DFT results

r2SCAN+rVV10 gives a Si atom (in Cl5Si2; bonded to 2 Cl and Si, and to O of the surface) of the adsorbed product of the step O-H* + Si2Cl6 → O-Si(SiCl3)Cl2* + HCl (SiCl3 = trichlorosilyl) on OH-terminated GaN(0001) with H2O replacing OH on one in four of the top Ga atoms (surface concentration Γ = 0.95 nm⁻²) (remark: the slab has an unscreened polarization field; the surface is metastable, as it has a lower form; the product may have lower forms) a Si–Cl bond length of 2.08 Å, an internuclear distance of the silicon-silicon bond of 2.35 Å, a Si–O(surf) bond length of 1.58 Å and a height above the topmost non-hydrogen atom of the adsorbate-free surface of 1.6 Å.